According to r2SCAN+rVV10, Mg2MnI3Br3 in P1 has an energy of formation of -1.55 eV per atom.
According to GGA-PBEsol, W3V in Fm-3m has an energy of formation of -0.09 eV per atom.
At the vdW-DF3-opt1 level, SrCaHgP2 in Cmc21 (remark: doubtful: it includes the strain energy of another functional's geometry) shows an energy of formation of -0.94 eV per atom.
At the GAM level, SnInCu2 in Pmc2_1 (remark: doubtful: it relaxed to a cell whose proportions differ from the given one's by over 8%) shows an energy of formation of 0.02 eV per atom.